formula & symmetry & case & method & remark & result \\
\hline
amorphous Ga-Zn oxide (Ga:Zn = 1:5) & - & O atom (of a hydroxyl; neighbours Zn at 1.92 Å (which has 4 O), Zn at 2.07 Å (4 O), Zn at 2.09 Å (4 O); H at 0.997 Å; 1.0 Å from the defect) at interstitial H (charge +1; as a hydroxyl; nearest metals Zn at 2.3 Å, Zn at 2.4 Å, Zn at 2.5 Å, Zn at 2.7 Å and Zn at 3.0 Å), 1 eV broadening, energy scale calibrated to ZnO's measured peak & r2SCAN with a full core hole & such values missed their lab check; a learned potential made the glass & oxygen K-edge XAS onset (0.25 Mb cross-section threshold) 533.85 eV; centroid energy of the O K-edge absorption spectrum between 528 and 548 eV 539.65 eV; position of the 1st of 2 absorption peaks at the O K edge 538.4 eV; O K-edge absorption peak energy (2nd of 2 peaks) 544.5 eV \\
4H-SiC & P63mc & As on Si's site next to Sc on Si's site, on the hexagonal site of Si and the quasi-cubic site of Si, net spin 1 μB at charge +1 and 0 μB at charge 0 & r2SCAN + one-dimensional multiphonon theory with HSE06 coupling & one charge would lose its carrier to a band; such values missed their lab check badly, and real capture can be far faster & direct multiphonon hole capture cross-section at room temperature, charge state 0 5e-16 cm² \\
pristine RuAl(110) & - & Co atom (bonded to 4 C and Co, and to 2 Al of the surface) of intact adsorbed dicobalt hexacarbonyl tert-butylacetylene, coverage 1.00 per nm² & r2SCAN+rVV10 & partly dissociated, with a bond stretched by over 18%; at best metastable, as a reacted form is lower & distance from Co to its nearest bonded C neighbour 1.75 Å; d$_{max}$(Co–C) 2.22 Å; internuclear distance of the cobalt-cobalt bond 2.60 Å; shortest adsorbate–surface Co–Al distance 2.51 Å; Co-Al bond length to surface (max) 2.62 Å; height relative to the topmost heavy atom of the surface before adsorption 2.0 Å \\
alpha-quartz germanium dioxide & - & nitrogen-on-oxygen substitution, net spin 1 μB at charge 0 and 0 μB at charge -1 & hybrid DFT (HSE06) & such values missed their lab check & Franck–Condon relaxation energy in charge state 0 after a vertical transition from charge state -1 1.13 eV; Huang-Rhys parameter for charge state 0, from the relaxed geometry of charge state -1 30; effective phonon energy at charge 0, 0/-1 configuration coordinate 31 meV; Franck–Condon relaxation energy in charge state -1 after a vertical transition from charge state 0 1.16 eV; Huang-Rhys parameter for charge state -1, from the relaxed geometry of charge state 0 29; effective phonon energy at charge -1, 0/-1 configuration coordinate 33 meV \\
one Cd atom on free-standing monolayer 1H-MoTe2 with two Te vacancies, one in each face and as close as they can be & - & - & rev-vdW-DF2 on r2SCAN+rVV10 geometries & not checked against measurements; may not be converged; a trap on the path costs more to leave & through-sheet diffusion barrier from where the atom lands 0.80 eV \\
SiO$_{2}$ on polar GaN surfaces & - & N atom (bonded to 1 O at 1.49 Å and 2 Ga at 1.94 to 1.95 Å; bonded to the added O; 1.0 Å into the GaN from the interface at the Ga face (0001) of GaN) at a Ga dangling bond (backed by three N) with added O (charge +1; 0.3 Å into the GaN from the interface at the Ga face (0001) of GaN) in a stack & r2SCAN ΔSCF on HSE06 geometries & atoms' shifts narrowly missed their lab check; one small model of the interface & N 1s core-level shift relative to the same atom in the defect-free structure 1.92 eV \\
[Cu(CH$_{2}$N$_{5}$)$_{2}$(H$_{2}$O)$_{3}$] = [Cu(CH$_{2}$N$_{5}$)$_{2}$(OH)(H$_{2}$O)$_{2}$]⁻ + H⁺ in aqueous solution & - & ligand, in any protonation state: 5-aminotetrazolate & ωB97M-V/SMD//B3LYP-D4 with no outer waters and a literature proton hydration energy & this method missed its lab check; the method's mean absolute error on like measurements is 4.1 log units & acid dissociation exponent at 25 °C 7.3; Δ$_{r}$G⦵(25 °C) 41.5 kJ mol⁻¹ \\
a 2-atom Ni cluster on bare wurtzite ZnO(10-10) & - & lowest form found, unreacted with the surface & DFT (PBEsol) & the same calculation in r2SCAN+rVV10 missed its lab check & E$_{f}$/atom, referenced to the bulk metal 2.11 eV; E$_{b}$ = (E$_{slab}$ + n E$_{atom}$ − E$_{cluster}$/slab)/n 3.35 eV \\
reaction Ir(cod)(Cp)* → Ir(cyclo[CCHCHCHCH])(cod)* + H* on Ir(211) precovered with 5.5 H per nm² & - & 1.82 nm² cell, cod: 1,5-cyclooctadiene & harmonic transition-state theory on rev-vdW-DF2 & this method missed its lab check on clean surfaces' barriers; an adsorbate's ring lies on the surface, and has nearly left its metal; the barrier may be far too high, as the path may not begin at the reactant's lowest pose; may be too fast, as any rise to the separated fragments isn't counted & log10(k$_{f}$/s⁻¹) at 200 °C 9.6; log10(k$_{f}$/s⁻¹) at 300 °C 10.1; log10(k$_{f}$/s⁻¹) at 400 °C 10.5 \\
amorphous Ga-Zn mixed oxide with a molar Ga-to-Zn ratio of 2:1 & - & O atom (bonded to 1 Ga and 3 Zn; 3.19 Å from the defect) at an O vacancy with one H 3.0 Å away (charge -1; as H on metal; the missing O was bonded to 2 Ga and 2 Zn; the metals nearest to the vacant site are Ga at 1.1 Å, Ga at 1.7 Å, Zn at 2.5 Å, Ga at 3.2 Å and Zn at 3.4 Å) & HSE06 on r2SCAN geometries & such values missed their lab check; a learned potential made the glass; metals trap two of the electrons; includes a lasting rearrangement of the glass & nuclear quadrupole coupling constant C_Q of ¹⁷O 3.81 MHz \\
amorphous In-Ga-Zn oxide (In:Ga:Zn = 5:1:3) & - & O atom (bonded to 2 In, 1 Ga and 1 Zn; 2.97 Å from the defect) at an O vacancy with one H 3.0 Å away (charge -1; as H on metal; the missing O was bonded to 1 Ga and 2 Zn; the metals nearest to the vacant site are Ga at 1.6 Å, Zn at 1.7 Å, Zn at 2.0 Å, Zn at 3.0 Å and Zn at 3.2 Å) & DFT (r2SCAN) & such values missed their lab check; a learned potential made the glass; it may ionize in a larger cell; metals trap two of the electrons, and in HSE06 such forms are almost never as stable as charge +1 & nuclear quadrupole coupling constant C_Q of ¹⁷O 2.13 MHz; asymmetry parameter of the nuclear quadrupole interaction 0.42 \\
trichromium silicide & Pm$\bar{3}$n, No. 223 & random substitution of chromium by silicon, 6.2 per 100 lattice sites, or 8% of the Cr sites, begun with parallel moments & DFT (PBEsol) & - & r.m.s. atomic displacement √⟨u²⟩ relative to the lattice sites 0.04 Å; largest eigenvalue of the strain tensor relative to the volume-matched perfect crystal, in any cell, accurate to within 2 points 0.2 % \\
O-site N in amorphous In-Zn mixed oxide ([In]:[Zn] = 1:1) & - & mean over sites & hybrid DFT (HSE06) & a learned potential made the glass; not checked against measurements, and a related check on crystals missed; the sites that gave a value needn't be typical & ΔE$_{rxn}$ of O vacancy filling (½N$_{2}$ reference, charge 0 → -1, E$_{F}$ = E$_{C}$, negative when favored) 1.06 eV \\
reaction Ni(dmap)2* → Ni(dmap)* + dmap* on Al/Ni-terminated NiAl(110) precovered with 1.2 dmap per nm² & - & 1.64 nm² cell, dmap: 1-dimethylamino-2-propoxide & rev-vdW-DF2 & this method missed its lab check on clean surfaces' barriers; the layer has a lower arrangement that the search missed; the search may have missed a lower arrangement of the layer; the clean surface was searched harder than the layer; DFT didn't follow the whole path; the clean surface's value is doubtful; it binds differently on the clean surface & transition-state destabilisation relative to the clean surface, both energies referenced to the gas (positive = less stable) -0.14 eV \\
reaction cyclo[C(CH3)(Si)CHCHCHCH]* → (MeCp)* + Si* on Si-terminated ZrSi2(021) (axes c < a < b) & - & - & RPBE//rev-vdW-DF2 & - & activation energy (E$_{a}$) relative to the adsorbed reactant state 0.42 eV \\
amorphous In-Ga-Zn oxide (In:Ga:Zn = 2:3:1) & - & O atom (bonded to 2 In and 1 Ga at 1.89 to 2.19 Å), defect-free, quenched sample 6 & DFT (r2SCAN) & such values missed their lab check; a learned potential made the glass & nuclear quadrupole coupling constant C_Q of ¹⁷O -3.57 MHz; asymmetry parameter of the nuclear quadrupole interaction 0.16 \\